Simulation summary

near-interface Si dangling bond with one Ge and two Si back-bonds under HfO2/SiO2 on Si-strained Si0.75Ge0.25(001), 0.4 Å into the Si0.75Ge0.25 from interface 1, the upper (001) face of Si0.75Ge0.25 against SiO2, total charge 0, reaction: Si-H + H′2 → Si-H′ + HH′ by r2SCAN + harmonic transition-state theory (remark: one path at one site in one model; more than one step, with one saddle converged; only H's modes are counted; no tunnelling; the same calculation in HSE06 missed its lab check) -> KIE (k_H/k_D) of the forward reaction at 125 °C 3.6, KIE (k_H/k_D) of the forward reaction at 400 °C 2.6, k_r,H/k_r,D at 125 °C 3.3, k_r,H/k_r,D at 400 °C 2.5
a Si dangling bond (backed by three O) near the interface of SiO2 on Si0.5Ge0.5(001) strained to Si, 3.6 Å into the amorphous SiO2 from interface 2, total charge 0, reaction: Si-F + H2O → Si-OH + HF by r2SCAN + harmonic transition-state theory (remark: one path at one site in one model; only H's modes are counted; no tunnelling; not checked against measurements) -> KIE (k_H/k_D) of the forward reaction at 125 °C 3.8, KIE (k_H/k_D) of the forward reaction at 400 °C 2.4
near-interface dangling-bond defect on a Si atom bonded to three C atoms, in SiO2 on the polar (0001)/(000-1) surfaces of 4H-SiC, 0.8 Å into the 4H-SiC from interface 1, the Si face, (0001), of 4H-SiC against SiO2, total charge 0, reaction: Si-F + H2O → Si-OH + HF by r2SCAN + harmonic transition-state theory (remark: one path at one site in one model; only H's modes are counted, with one too many at the saddle; no tunnelling; not checked against measurements) -> KIE (k_H/k_D) of the forward reaction at 125 °C 2.0, KIE (k_H/k_D) of the forward reaction at 400 °C 1.5, k_r,H/k_r,D at 125 °C 1.5, k_r,H/k_r,D at 400 °C 1.3
Si dangling bond (backed by three O) near the interface of SiO2 on Si(001) under 1.5% biaxial compression, 3.6 Å into the amorphous SiO2 from interface 2, total charge 0, reaction: Si• + H2 → Si-H + H by r2SCAN + harmonic transition-state theory (remark: one path at one site in one model; only H's modes are counted; no tunnelling; the same calculation in HSE06 missed its lab check) -> KIE (k_H/k_D) of the forward reaction at 125 °C 5.0, KIE (k_H/k_D) of the forward reaction at 400 °C 3.0, k_r,H/k_r,D at 125 °C 2.2, k_r,H/k_r,D at 400 °C 1.8
a regular Si-O bond near the interface of SiO2 on Si0.75Ge0.25(001) strained to Si, 0.8 Å into the amorphous SiO2 from interface 1, total charge 0, reaction: among the atoms of Si-O + HCl, a step that breaks Cl-H and forms Si-Cl and O-H by r2SCAN + harmonic transition-state theory (remark: one path at one site in one model; a more direct path may be much lower; only H's modes are counted, with one too many at the saddle; no tunnelling; not checked against measurements) -> KIE (k_H/k_D) of the forward reaction at 125 °C 0.5, KIE (k_H/k_D) of the forward reaction at 400 °C 0.7
near-interface Si dangling bond backed by three Si, HfSiO4 on Si(001), 0.6 Å into the Si from interface 1, the upper (001) face of Si against HfSiO4, total charge +1, reaction: Si-H + H in a bond of the channel → bare Si + H2 by r2SCAN + harmonic transition-state theory (remark: one path at one site in one model; the H2 is bound to the site; the reactants have a lower arrangement; only H's modes are counted; no tunnelling; the same calculation in HSE06 missed its lab check) -> KIE (k_H/k_D) of the forward reaction at 125 °C 2.1, KIE (k_H/k_D) of the forward reaction at 400 °C 1.7
N DB with three Ga back bonds near the SiO2/Al0.25Ga0.75N interfaces on the polar faces, 0.9 Å into the Al0.25Ga0.75N from interface 2, the N face, (000-1), of Al0.25Ga0.75N against SiO2, total charge 0, reaction: N-H → bare N + H on a nearby anion by r2SCAN + harmonic transition-state theory (remark: one path at one site in one model; only H's modes are counted; no tunnelling; not checked against measurements) -> KIE (k_H/k_D) of the forward reaction at 125 °C 4.0, KIE (k_H/k_D) of the forward reaction at 400 °C 2.4, k_r,H/k_r,D at 125 °C 4.0, k_r,H/k_r,D at 400 °C 2.4